Calculated properties

compound & system & method & remark & energy change on going from the flat-lying to the heaped or upright form [eV] \\
\hline
graphene-supported W_5 cluster & adsorption only, no surface reaction & rev-vdW-DF2 & the same calculation in r2SCAN+rVV10 missed its lab check; the flat form isn't level & -2.70 \\
Bi_6 on clean rutile TiO$_{2}$(110) & adsorption only, no surface reaction & rev-vdW-DF2 & the same calculation in r2SCAN+rVV10 missed its lab check; depends on the slab's thickness; the flat form isn't level & -1.35 \\
Ir6 cluster adsorbed on the clean ($\bar{1}$11) surface of monoclinic ZrO$_{2}$ & adsorption only, no surface reaction & HSE06+D3(BJ)//r2SCAN+rVV10 & the same calculation in r2SCAN+rVV10 missed its lab check; the program warned about an electronic state & -0.60 \\
5-atom titanium nucleus on the surface of monolayer MoSe$_{2}$ & adsorption only, no surface reaction & DFT (PBEsol) & the same calculation in r2SCAN+rVV10 missed its lab check; rests on an intact structure that is metastable against reacting with the surface & 0.00 \\
In6/Pt(111) & adsorption only, no surface reaction & DFT (PBEsol) & the same calculation in r2SCAN+rVV10 missed its lab check; a larger cell may hold a lower, longer shape & 1.20 \\
a 4-atom Re cluster on Mo(110) & unreacted with the surface & DFT (PBEsol) & the same calculation in r2SCAN+rVV10 missed its lab check & 2.21 \\
InP(110)-supported Zn_4 cluster (bare support) & adsorption only, no surface reaction & DFT (PBEsol) & the same calculation in r2SCAN+rVV10 missed its lab check; the heaped form may be barely stable, or a saddle; the flat form isn't level & 0.60 \\
Nb 6-mer on clean Si(100) reconstructed p(2×2) with buckled dimers & adsorption only, no surface reaction & HSE06+D3(BJ)//r2SCAN+rVV10 & the same calculation in r2SCAN+rVV10 missed its lab check; an atom lies within the surface; rests on an intact structure that is metastable against reacting with the surface; the flat form isn't level & 0.25 \\
a 3-atom Co cluster on bare monoclinic WO3(001) & unreacted with the surface & rev-vdW-DF2 & the same calculation in r2SCAN+rVV10 missed its lab check; may include a change of the surface itself; an atom lies within the surface & 0.77 \\
Zn3 supported on trimethylsilylated α-cristobalite SiO$_{2}$(101) with OSiMe3 and OH surface densities of 2.4 and 2.4 nm⁻², respectively & adsorption only, no surface reaction & r2SCAN+rVV10 & this method missed its lab check; may include a change of the surface itself; an atom lies within the surface; the flat form isn't level & -0.08 \\
Ti_5 cluster on the bare CoSi$_{2}$(111) surface, Si-Co-Si trilayer termination & adsorption only, no surface reaction & RPBE & the same calculation in r2SCAN+rVV10 missed its lab check; a larger cell may hold a lower, longer shape; the flat form may be barely stable, or a saddle; the flat form isn't level & 2.55 \\
a 4-atom Sn cluster on bare TaC(100) & unreacted with the surface & DFT (PBEsol) & the same calculation in r2SCAN+rVV10 missed its lab check & 0.68 \\
cluster of 4 Ni atoms on pristine, unpassivated wurtzite ZnO(10$\bar{1}$0) & adsorption only, no surface reaction & HSE06+D3(BJ)//r2SCAN+rVV10 & the same calculation in r2SCAN+rVV10 missed its lab check; the flat form isn't level & 0.59 \\
a 6-atom Fe cluster on monolayer 1T-HfS2 & unreacted with the surface & DFT (PBEsol) & the same calculation in r2SCAN+rVV10 missed its lab check; rests on an intact structure that is metastable against reacting with the surface; its magnetic state differs between methods; the flat form isn't level & -0.13 \\
RuO$_{2}$(110)-supported Mg_5 cluster (bare support) & adsorption only, no surface reaction & DFT (PBEsol) & the same calculation in r2SCAN+rVV10 missed its lab check; a larger cell may hold a lower, longer shape; rests on an intact structure that is metastable against reacting with the surface; the program warned about an electronic state; the slab's magnetism may be an artefact & 1.55 \\
NiAl(110)-supported Pd_5 cluster (bare support) & adsorption only, no surface reaction & RPBE & the same calculation in r2SCAN+rVV10 missed its lab check & 1.02 \\